According to r2SCAN+rVV10, Cs2WO(O2)F4 (space group Cmc2_1) has a hole self-trapping energy of 1.45 eV and a depth of the self-trapped hole's level of 2.99 eV.
According to DFT (r2SCAN), CaSi4O9 (space group C2) has a hole self-trapping energy of 1.04 eV, a depth of the self-trapped hole's level of 2.63 eV and a depth of the level of a hole self-trapped on O of 2.63 eV.